DFT-LDA gives SnGe$_2$(001) surface [No. 141] (slab thickness 18.0 Å, H-passivated) an EA of 3.96 eV.